Simulation summary

formula & symmetry & system & theory & closest tungsten–tellurium distance, charge state +3 [Å] & closest tungsten–cadmium distance, charge state +2 [Å] & closest tungsten–cadmium distance, charge state +1 [Å] & closest tungsten–cadmium distance, charge state 0 [Å] \\
\hline
Mg₃CdTe₄ (magnesium cadmium telluride) & P-43m, #215 & W interstitial (Wᵢ), alloy with ordered site occupancies & HSE & 2.94 & 2.91 & 2.87 & 2.69 \\